Simulation summary

When an O atom (bonded to 1 In and 3 Zn; 3.19 Å from the defect) at an O vacancy holding two H (charge +2; as one H on metal and a hydroxyl; the missing O was bonded to 2 Ga and 1 Zn; nearest metals Ga at 1.8 Å, Ga at 1.9 Å, Zn at 2.6 Å, Zn at 3.2 Å and Ga at 3.4 Å) in amorphous multicomponent oxide with In, Ga and Zn cations in a mole ratio of 1:3:6 is calculated with r²SCAN (remark: such values missed their lab check; a learned potential made the glass), the quadrupole coupling C_Q of ¹⁷O is -2.53 MHz and the field-gradient asymmetry η is 0.60. When an O atom (bonded to 2 In, 1 Ga and 1 Zn; to 2 In and 1 Zn without the defect; 2.64 Å from the defect) at an O vacancy with one H 2.9 Å away (charge -1; as H on metal; the missing O was bonded to 2 Ga and 1 Zn; the metals nearest to the vacant site are In at 2.1 Å, In at 2.1 Å, Zn at 2.2 Å, Zn at 3.3 Å and Ga at 3.4 Å) in amorphous multicomponent oxide with In, Ga and Zn cations in a mole ratio of 2:1:2 is calculated with LAK on r2SCAN geometries (remark: such values missed their lab check; a learned potential made the glass; it may ionize in a larger cell; metals trap two of the electrons, and in HSE06 such forms are almost never as stable as charge +1; includes a lasting rearrangement of the glass), the quadrupole coupling C_Q of ¹⁷O is -2.09 MHz. When an O atom (bonded to 1 In, 1 Ga and 2 Zn; 3.44 Å from the defect) at interstitial H (charge +1; as a hydroxyl; nearest metals Zn at 2.5 Å, Zn at 2.5 Å, In at 2.7 Å, In at 2.7 Å and In at 2.7 Å) in amorphous multicomponent oxide with In, Ga and Zn cations in a mole ratio of 1:1:2 is calculated with r²SCAN (remark: such values missed their lab check; a learned potential made the glass; includes a lasting rearrangement of the glass), the quadrupole coupling C_Q of ¹⁷O is 3.71 MHz and the field-gradient asymmetry η is 0.55. When an O atom (bonded to 2 In, 1 Ga and 1 Zn; 3.40 Å from the defect) at an O vacancy with one H 2.0 Å away (charge -1; as H on metal; the missing O was bonded to 1 In, 1 Ga and 1 Zn; the metals nearest to the vacant site are Zn at 1.6 Å, Ga at 1.7 Å, In at 2.3 Å, Zn at 3.4 Å and In at 3.4 Å) in amorphous In-Ga-Zn oxide (In:Ga:Zn = 5:1:6) is calculated with LAK on r2SCAN geometries (remark: such values missed their lab check; a learned potential made the glass; it may ionize in a larger cell; metals trap two of the electrons, and in HSE06 such forms are almost never as stable as charge +1), the quadrupole coupling C_Q of ¹⁷O is 2.13 MHz. We ran HSE06 on r2SCAN geometries on an O atom (bonded to 2 In and 1 Ga; 2.74 Å from the defect) at an O vacancy holding two H (charge 0; as two H on metals; the missing O was bonded to 2 In and 2 Ga; nearest metals In at 1.9 Å, Ga at 2.1 Å, In at 2.1 Å, Ga at 2.9 Å and Ga at 3.4 Å) in In-Ga-O in the amorphous phase (In:Ga at. ratio 2:1) (remark: such values missed their lab check; a learned potential made the glass; includes a lasting rearrangement of the glass) and found that its quadrupole coupling C_Q of ¹⁷O is 3.09 MHz. We ran r2SCAN with semicore states on an O atom (bonded to 3 Ga at 1.83 to 1.95 Å) (the 3rd highest in coupling of 3 such) in In-Ga-O in the amorphous phase (In:Ga at. ratio 1:5) (non-defective cell, melt-quench realization 7) (remark: such values missed their lab check; a learned potential made the glass) and found that its quadrupole coupling C_Q of ¹⁷O is 4.49 MHz. We ran HSE06 on r2SCAN geometries on an O atom (bonded to 1 In and 3 Zn; 2.85 Å from the defect) at an O vacancy holding two H (charge 0; as two H on metals; the missing O was bonded to 1 In and 3 Zn; nearest metals Zn at 1.8 Å, In at 1.8 Å, Zn at 2.2 Å, Zn at 2.7 Å and In at 3.2 Å) in amorphous In-Zn oxide (In:Zn = 1:2) (remark: such values missed their lab check; a learned potential made the glass) and found that its quadrupole coupling C_Q of ¹⁷O is 2.57 MHz. When an O atom (bonded to 3 Ga; to 3 Ga and 1 Zn without the defect; 3.88 Å from the defect) at interstitial H (charge +1; as a hydroxyl; nearest metals Ga at 2.4 Å, In at 2.5 Å, Ga at 2.5 Å, Ga at 2.8 Å and Ga at 3.0 Å) in amorphous multicomponent oxide with In, Ga and Zn cations in a mole ratio of 2:3:1 is calculated with HSE06 on r2SCAN geometries (remark: such values missed their lab check; a learned potential made the glass; includes a lasting rearrangement of the glass), the quadrupole coupling C_Q of ¹⁷O is 4.91 MHz. When an O atom (bonded to 2 In and 1 Ga; 2.74 Å from the defect) at an O vacancy with one H 4.3 Å away (charge -1; as H on metal; the missing O was bonded to 1 In and 2 Ga; the metals nearest to the vacant site are Ga at 1.6 Å, Ga at 1.7 Å, In at 1.8 Å, Ga at 2.7 Å and Ga at 4.2 Å) in In-Ga-O in the amorphous phase (In:Ga at. ratio 1:1) is calculated with HSE06 on r2SCAN geometries (remark: such values missed their lab check; a learned potential made the glass; metals trap two of the electrons, and in HSE06 such forms are almost never as stable as charge +1), the quadrupole coupling C_Q of ¹⁷O is 4.65 MHz. When an O atom (bonded to 2 Ga and 1 Zn; 2.65 Å from the defect) at an O vacancy holding two H (charge 0; as two H on metals; the missing O was bonded to 3 Ga; nearest metals Ga at 1.8 Å, Ga at 2.1 Å, Ga at 2.2 Å, Zn at 3.4 Å and Ga at 3.5 Å) in Ga-Zn-O in the amorphous phase (Ga:Zn at. ratio 2:1) is calculated with r²SCAN (remark: such values missed their lab check; a learned potential made the glass), the quadrupole coupling C_Q of ¹⁷O is 5.40 MHz and the field-gradient asymmetry η is 0.16. When an O atom (bonded to 1 In and 2 Ga; 2.96 Å from the defect) (the lower in coupling of 2 such) at an O vacancy (charge +2; the missing O was bonded to 1 In, 2 Ga and 1 Zn; nearest metals In at 2.4 Å, Ga at 2.5 Å, Zn at 2.7 Å, Ga at 2.8 Å and Zn at 3.2 Å) in amorphous In-Ga-Zn oxide (In:Ga:Zn = 1:4:1) is calculated with r²SCAN (remark: such values missed their lab check; a learned potential made the glass; includes a lasting rearrangement of the glass; the sign means little, as η is near 1), the quadrupole coupling C_Q of ¹⁷O is 5.74 MHz and the field-gradient asymmetry η is 0.94. We ran LAK on r2SCAN geometries on an O atom (bonded to 1 Ga and 3 Zn; 2.54 Å from the defect) at interstitial H (charge -1; as H on metal; nearest metals Zn at 1.6 Å, Zn at 1.8 Å, Zn at 2.7 Å, Zn at 3.0 Å and Ga at 3.1 Å) in amorphous multicomponent oxide with In, Ga and Zn cations in a mole ratio of 1:1:4 (remark: such values missed their lab check; a learned potential made the glass; usually not the lowest form at this charge) and found that its quadrupole coupling C_Q of ¹⁷O is -2.69 MHz. When an O atom (bonded to 4 Zn; 3.78 Å from the defect) (the higher in coupling of 2 such) at interstitial H (charge -1; as a hydroxyl; nearest metals Zn at 2.3 Å, Zn at 2.4 Å, Zn at 2.6 Å, Ga at 2.6 Å and Zn at 2.6 Å) in Ga-Zn-O in the amorphous phase (Ga:Zn at. ratio 1:5) is calculated with LAK on r2SCAN geometries (remark: such values missed their lab check; a learned potential made the glass; metals trap two of the electrons, and in HSE06 such forms are almost never as stable as charge +1; includes a lasting rearrangement of the glass), the quadrupole coupling C_Q of ¹⁷O is 1.97 MHz. When an O atom (bonded to 1 Ga and 3 Zn; 3.26 Å from the defect) at an O vacancy holding two H (charge 0; as two H on metals; the missing O was bonded to 2 Ga and 1 Zn; nearest metals Ga at 1.7 Å, Ga at 2.0 Å, Zn at 2.4 Å, Zn at 3.0 Å and Zn at 3.3 Å) in amorphous Ga-Zn oxide (Ga:Zn = 1:1) is calculated with r²SCAN (remark: such values missed their lab check; a learned potential made the glass), the quadrupole coupling C_Q of ¹⁷O is -2.65 MHz and the field-gradient asymmetry η is 0.59. We ran LAK on r2SCAN geometries on an O atom (bonded to 2 In and 2 Zn; 3.91 Å from the defect) at interstitial H (charge +1; as a hydroxyl; nearest metals Zn at 2.4 Å, In at 2.6 Å, In at 2.8 Å, In at 2.9 Å and In at 3.0 Å) in In-Zn-O in the amorphous phase (In:Zn at. ratio 2:1) (remark: such values missed their lab check; a learned potential made the glass; the structure isn't a minimum in HSE06) and found that its quadrupole coupling C_Q of ¹⁷O is 2.09 MHz. We ran LAK on r2SCAN geometries on an O atom (bonded to 2 In and 1 Ga; 3.02 Å from the defect) at an O vacancy holding two H (charge 0; as two H on metals; the missing O was bonded to 3 In and 1 Zn; nearest metals In at 2.2 Å, Zn at 2.2 Å, In at 2.3 Å, In at 2.5 Å and Ga at 3.2 Å) in amorphous multicomponent oxide with In, Ga and Zn cations in a mole ratio of 4:1:1 (remark: such values missed their lab check; a learned potential made the glass) and found that its quadrupole coupling C_Q of ¹⁷O is 4.27 MHz.